{"formula": "AlN (aluminum nitride)", "case": "complex of Sc substituting for Al and Ge substituting for Al (Sc(Al)–Ge(Al)), charge 0, spin 1/2, about C1 symmetry, nucleus: Al with 4 N at 1.88 to 1.90 Å, 5.23 Å from the atom with the most spin", "xc": "hybrid DFT (HSE06)", "remark": "this charge is never the stable one; rough, as it's sensitive to the k-mesh; the isotropic part lacks core polarization", "isotropic hyperfine parameter a for ²⁷Al [MHz]": 17.3, "axial part b of the aluminum-27 hyperfine interaction (A∥ = A_iso + 2b) [MHz]": 0.66}
{"formula": "sapphire (aluminum oxide)", "case": "complex of interstitial H and Zn substituting for Al (H(i)–Zn(Al)), charge -1, spin 1/2, about C3 symmetry, nucleus: Al with 6 O at 1.85 to 1.98 Å, 3.68 Å from the atom with the most spin, mean of 3 alike", "xc": "r2SCAN on HSE06 geometries", "remark": "this charge is never the stable one; the isotropic part lacks core polarization", "isotropic hyperfine parameter a for ²⁷Al [MHz]": 5.99, "axial part b of the aluminum-27 hyperfine interaction (A∥ = A_iso + 2b) [MHz]": 0.67}